Simulation summary

Task: estimate the HSE06 ΔSCF on r2SCAN geometries result for an O atom (neighbours Zn at 1.88 Å (which has 4 O), In at 2.01 Å (4 O), In at 2.15 Å (6 O); 2.73 Å from the defect) at an O vacancy holding two H (charge 0; as two H on metals; the missing O was bonded to 3 In and 1 Zn; nearest metals Zn at 1.9 Å, In at 2.1 Å, In at 2.2 Å, In at 2.8 Å and In at 3.0 Å) in indium zinc oxide (amorphous, 1 In per 1 Zn) (remark: not checked against measurements; a learned potential made the glass).
Answer: O 1s XPS binding energy shift vs. the mean over O atoms in the defect-free film -0.02 eV

Q: What does r2SCAN ΔSCF on HSE06 geometries give for an O atom (bonded to 1 H at 0.97 Å and 2 In at 2.10 to 2.22 Å; bonded to the added H; 5.8 Å into the amorphous In2O3 from the interface) at an O vacancy with added 2 H (charge +4; 5.2 Å into the amorphous In2O3 from the interface) in a stack of amorphous HfO2 film on amorphous In2O3 (remark: atoms' shifts narrowly missed their lab check; one small model of the interface; includes a wider rearrangement of the stack; an unsure alignment; the passivant doesn't stay bonded at the defect)?
A: The defect-induced shift in the O 1s binding energy of the same atom is 1.71 eV.

Task: estimate the PBEsol ΔSCF on r2SCAN+rVV10 geometries result for an O atom (bonded to H and C; accepting an H bond from O, donating 2 H bonds to O) of intact adsorbed acetylacetone (enol) on hydroxylated anatase TiO2(001) surface (4.7 terminal OH/nm²) (coverage 0.78 per nm²) (remark: not checked against measurements; the real surface's full reconstruction is left out).
Answer: ΔBE of O 1s with respect to O bonded to H and C in isolated gas-phase acetylacetone 0.26 eV

Q: What does HSE06 ΔSCF on r2SCAN geometries give for the Ga_Zr-F_i associate in baddeleyite (ZrO2) (charge 0, on the O site with 3 Zr at 2.05 to 2.16 Å, atom: O with 1 Ga at 2.00 Å and 3 Zr at 2.23 to 2.36 Å, 2.0 Å from the defect) (remark: such values missed their lab check)?
A: The O 1s core-level shift relative to the same site in the perfect crystal is 0.09 eV and the ΔEB(O 1s) relative to the perfect-crystal O site average is 0.34 eV.

Task: estimate the r2SCAN ΔSCF on HSE06 geometries result for an O atom (bonded to 1 Si at 1.59 Å and 1 Hf at 2.08 Å with an angle of 131°; 2.5 Å from the defect's centre; 0.5 Å into the amorphous SiO2 from the interface) at interstitial H (charge -1; 0.4 Å into the amorphous SiO2 from the interface) in a stack of amorphous HfO2 on amorphous SiO2 (remark: atoms' shifts narrowly missed their lab check; one small model of the interface; includes a wider rearrangement of the stack).
Answer: defect-induced shift in the O 1s binding energy of the same atom -0.15 eV

Q: What does r2SCAN ΔSCF give for an O atom (neighbours Zn at 1.90 Å (which has 4 O), Zn at 1.94 Å (5 O), In at 2.23 Å (5 O); 2.6 Å from the defect) at interstitial H (charge -1; as H on metal; nearest metals Zn at 1.6 Å, In at 2.0 Å, Zn at 2.7 Å, Zn at 2.8 Å and Zn at 3.1 Å) in amorphous 4:2:3 indium-gallium-zinc oxide (remark: not checked against measurements; a learned potential made the glass; usually not the lowest form at this charge; includes a lasting rearrangement of the glass; without the cell's charged background, about 0.2 eV higher per unit of positive charge)?
A: The O 1s XPS binding energy shift vs. the mean over O atoms in the defect-free film is -1.13 eV.

Q: What does LAK ΔSCF on r2SCAN geometries give for an O atom (neighbours In at 2.09 Å (which has 6 O), In at 2.16 Å (5 O), In at 2.19 Å (5 O), In at 2.26 Å (6 O)) in In2O3 in the amorphous state (defect-free, quenched sample 7) (remark: not checked against measurements; a learned potential made the glass)?
A: The O 1s XPS binding energy shift vs. the mean over O atoms in the defect-free film is 0.25 eV.

Q: What does LAK ΔSCF on r2SCAN geometries give for the O atom (of those within 4 Å) whose 1s level changes most at an O vacancy (charge 0) in indium gallium oxide (amorphous, 1 In per 5 Ga) (remark: not checked against measurements; a learned potential made the glass; some sites include a lasting rearrangement of the glass)?
A: The mean O 1s core-level binding-energy shift over 32 sites (relative to the O mean in the defect-free film) is -0.17 eV, the Eb(O 1s, lowest of 32 sites) − Eb(O 1s, defect-free film mean) is -1.39 eV, the O 1s core-level shift (CLS) from the mean O 1s BE of the defect-free film, maximum across 32 sites is 1.03 eV, the 1σ spread of the O 1s core-level binding-energy shift over 32 sites is 0.59 eV, the mean shift in O 1s core-electron binding energy (ΔCEBE) across the 4 sites whose first coordination shell is 2 Ga, measured from the O average in the defect-free film is -1.09 eV and the mean shift in O 1s core-electron binding energy (ΔCEBE) across the 15 sites whose first coordination shell is 3 Ga, measured from the O average in the defect-free film is 0.13 eV.